Computed values

formula  symmetry  theory  remark  net spin moment [Bohr magnetons per atom]
VBr₄ (vanadium bromide)  P4̄3m, no. 215  r2SCAN+U  -  0.00
Mn₂CO₃F₂  C2, no. 5  r2SCAN  -  0.00
ErPaO₄ (erbium protactinium oxide)  P4/mmm, no. 123  r2SCAN  4f moments left out  0.00
MoNbO₃Cl₅  Cm, no. 8  r2SCAN+rVV10  -  0.00
LiEuOs₄P₄ (lithium europium osmium phosphide)  P4/mmm, no. 123  r2SCAN  -  0.71
Ba₅SrO₁₀C₂  P2₁, no. 4  r2SCAN  -  0.00
KIF6  Cmcm  PBE  -  0.00
Nb5SiB4  Pmmn  PBE  -  0.00
Na₂MoCl₄ (sodium molybdenum chloride)  P4/mmm, no. 123  r2SCAN+rVV10  -  0.00
Tl₃NiCl₅ (thallium nickel chloride)  I4/mcm, no. 140  PBE  -  0.00
HfFe₄Co intermetallic  F4̄3m, no. 216  r2SCAN  -  1.82
TaCrP  P-62m  r2SCAN  -  0.14
Ba₂Fe₂Al₂H₁₃ (barium iron aluminum hydride)  P3m1, no. 156  r2SCAN  the magnetic order is undecided  0.05
RuCrLaKO₆  F4̄3m, no. 216  r2SCAN  -  0.00
SrMnCrO₄ (strontium manganese chromium oxide)  P2₁/m, no. 11  r2SCAN  -  0.00
CaZn2Sb2  P-3m1  r2SCAN  -  0.00
Ba₂EuO₃ (barium europium oxide)  Cmcm, no. 63  r2SCAN+rVV10  the magnetic order is undecided  1.17
Ba3Sr15Ni2  R3m  r2SCAN  -  0.03
TiMnSb (titanium manganese antimonide)  F4̄3m, no. 216  r2SCAN  -  0.59
MnRuRhP (manganese ruthenium rhodium phosphide)  P4/nmm, no. 129  r2SCAN  -  1.25
Lu₂CI₂  R3̄m, no. 166  rev-vdW-DF2  -  0.00
HfPd₃ intermetallic  Pm3̄m, no. 221  PBE  -  0.00
BaCuSn intermetallic  P4/nmm, no. 129  PBE  -  0.00
ZnBe2Mn2S5  P3m1  r2SCAN+rVV10  -  0.00